DFT results

We ran r2SCAN+D3(BJ) on Ga2SeS (space group R3m, no. 160) and found that its mean electron mass is 0.40 m_e.
We ran PBE+D3 on Ag5PS4Cl2 (space group Amm2) (remark: doubtful) and found that its hole mass (harmonic mean over directions) is 0.903 m_e.
When Ge4S5Se3 (space group P1, no. 1) (at a pressure of 4 GPa) is calculated with PBE+D3(BJ), the volume is 19 Å³/atom.
We ran PBE+D3 on In2PSb (space group P-4m2) and found that its energy of formation is -0.2 eV/atom.
We ran PBE on CuSbS2 (space group C2/m, no. 12) and found that its mean distance from the Cu site to its 4 nearest neighbours is 2.490 Å.
We ran PBEsol on Mo2N (space group R-3m) (-0.75% uniaxial strain along [0001]) and found that its density of states within about 0.2 eV of the Fermi level is 0.567 states/eV per atom, its mean Fermi velocity is 4.187 10⁵ m/s, its energy relative to the unstrained cell is 0.848 meV/atom and its uniaxial stress, positive in tension is -2.855 GPa.
We ran r2SCAN on Ga3P2As (space group Cm, no. 8) and found that its lattice constant a is 14.50 Å, its lattice constant b is 3.893 Å, its lattice constant c is 9.304 Å, its density is 4.550 g/cm³, its mean distance to the nearest neighbour is 2.374 Å and its β of the conventional cell is 105.9 °.
When Cd3Sn2Se2Te3 (space group I4mm) (at 2 GPa) is calculated with LDA, the density of states within about 0.2 eV of the Fermi level is 0.223 states/eV per atom.
We ran PBE on AlGaInN3 (space group P3m1, no. 156) and found that its density is 5.502 g/cm³, its mean distance to the nearest neighbour is 1.962 Å, its lattice constant a is 3.297 Å, its lattice constant c is 16.26 Å and its mean distance from the In site to its 4 nearest neighbours is 2.128 Å.
When Cd2SSe (space group P3m1, no. 156) (keeping the Hg2SSe lattice) is calculated with HSE06, the computed band gap is 1.7 eV.
We ran rigid-ion Morse (force field) on SnSiO4 (space group Cmmm, no. 65) ([100] axis strained uniaxially by -0.5%) and found that its volume is 10 Å³/atom.
We ran PET-MAD-S 1.6 (machine-learned potential) on Ti2TaNbRu4 (space group P4/mmm) (+0.8% biaxial strain in the (001) plane) and found that its energy relative to the unstrained cell is 1.565 meV/atom and its mean in-plane stress, positive in tension is 2.080 GPa.